Computed values

We ran PBE on trigonal GeO2 in P3121 (under an applied pressure of 6 GPa) and found that its relative enthalpy ΔH vs. the P6222 polymorph is -221.3 meV per atom.
We ran PBEsol on trigonal SiO2 in P3121 (under an applied pressure of 5 GPa) (remark: doubtful: it includes the strain energy of another functional's geometry) and found that its relative enthalpy ΔH vs. the P6222 polymorph is -52.63 meV per atom.